According to r2SCAN+rVV10 shifted to the HSE06 gap, CaAgRb₂Cl₅ in Cmc2₁ has a static index of refraction (electronic only) of 1.68, a high-frequency dielectric constant ε_∞ of 2.84, a n(589 nm) of 1.71, a birefringence Δn at long wavelengths of 0.007, an optical anisotropy Δn (589 nm) of 0.007 and an Abbe value of 44.